Simulation summary

Q: What does r²SCAN+rVV10, from the elastic constants give for In8BiAs7 (F-43m)?
A: The longitudinal sound speed of a polycrystal is 3.93 km/s, the shear sound speed of a polycrystal is 2.11 km/s and the Debye temperature from the elastic constants is 225 K.

Q: What does r²SCAN+rVV10, from the elastic constants give for sulvanite Cu3NbS4?
A: The longitudinal sound speed of a polycrystal is 4.49 km/s, the shear sound speed of a polycrystal is 2.62 km/s and the Debye temperature from the elastic constants is 314 K.

Task: estimate the r²SCAN+rVV10, from the elastic constants result for hexagonal CdWN2 (P63mc, no. 186).
Answer: longitudinal sound speed of a polycrystal 5.48 km/s, shear sound speed of a polycrystal 2.91 km/s and Debye temperature from the elastic constants 409 K

Q: What does r²SCAN, from the elastic constants give for orthorhombic Hf3Zr6O (Cmc21, no. 36)?
A: The longitudinal sound speed of a polycrystal is 4.72 km/s, the shear sound speed of a polycrystal is 2.62 km/s and the Debye temperature from the elastic constants is 315 K.

Q: What does r²SCAN, from the elastic constants give for tetragonal TiAl2Si (I-4m2, no. 119)?
A: The longitudinal sound speed of a polycrystal is 8.47 km/s, the shear sound speed of a polycrystal is 5.29 km/s and the Debye temperature from the elastic constants is 707 K.

Task: estimate the r²SCAN+rVV10, from the elastic constants result for orthorhombic CdGaSbTe (Pmn21, no. 31).
Answer: longitudinal sound speed of a polycrystal 3.67 km/s, shear sound speed of a polycrystal 1.95 km/s and Debye temperature from the elastic constants 204 K

Q: What does r²SCAN, from the elastic constants give for orthorhombic LiCuVO4?
A: The longitudinal sound speed of a polycrystal is 6.31 km/s, the shear sound speed of a polycrystal is 3.47 km/s and the Debye temperature from the elastic constants is 520 K.

Q: What does r²SCAN+rVV10, from the elastic constants give for Li2Mg3Si2 (R3m)?
A: The longitudinal sound speed of a polycrystal is 7.75 km/s, the shear sound speed of a polycrystal is 4.90 km/s and the Debye temperature from the elastic constants is 605 K.